Calculated properties

[r²SCAN0] gamma-CuI: long-wavelength transverse optical (TO) phonon frequency = 126 cm⁻¹; vs experiment: zone-centre TO phonon 124 cm⁻¹ (zincblende)
[HSE06 hybrid DFT] spinel ZnCr2S4 (Fd-3m) (remark: the highest polar mode's): long-wavelength transverse optical (TO) phonon frequency = 382 cm⁻¹
[SCAN] diamond cubic Si (Fd-3m): long-wavelength transverse optical (TO) phonon frequency = 523 cm⁻¹, ωLO(Γ) = 523 cm⁻¹; vs experiment: zone-centre TO phonon 520 cm⁻¹ (bulk, zero pressure, Raman), zone-centre LO phonon 520 cm⁻¹ (diamond, degenerate with TO, Raman)
[AM05] rock-salt BaSe: long-wavelength transverse optical (TO) phonon frequency = 101 cm⁻¹; vs experiment: zone-centre TO phonon 100 cm⁻¹
[optB88-vdW] rock-salt SrS: long-wavelength transverse optical (TO) phonon frequency = 186 cm⁻¹; vs experiment: zone-centre TO phonon 194 cm⁻¹ (NaCl type)
[DFT (PBEsol)] orthorhombic YFeO₃ (Pnma, orthorhombic) (remark: the highest polar mode's): long-wavelength transverse optical (TO) phonon frequency = 526 cm⁻¹
[r²SCAN+D3] stibnite-type Bi₂S₃ (remark: the highest polar mode's): long-wavelength transverse optical (TO) phonon frequency = 306 cm⁻¹
[r²SCANh] K2SO4 (Pnma) (remark: the highest polar mode's): long-wavelength transverse optical (TO) phonon frequency = 1186 cm⁻¹